Calculated properties

According to ωB97M-V/SMD//B3LYP-D4 with 12 explicit outer waters, aqueous [Au(CH2N5)2]⁻ (linear, singlet, ligand bound by 2 ring N; ligand, in any protonation state: 5-aminotetrazolate) has a total intrinsic atomic orbital charge on the outer waters of -0.49 e.
At the HSE06 on r2SCAN geometries level, In2O3 (Ia-3) with Te on 3.12% of the In sites (9.5×10²⁰ cm⁻³) (periodic array of neutral dopants, site beside 6 O, at the undoped r2SCAN lattice, site symmetry 3, no spin-orbit coupling) (remark: not checked against measurements; another form is close in energy, and other methods may prefer it) shows a calculated mean energy of the Te s level in the gap (above the valence band edge) of 1.20 eV, a calculated bottom of the Te s level in the gap (above the valence band edge) of 1.18 eV, a calculated top of the Te s level in the gap (above the valence band edge) of 1.20 eV, a filling of the Te s level in the gap of 100 % and a share on Te of the Te s level in the gap of 25 %.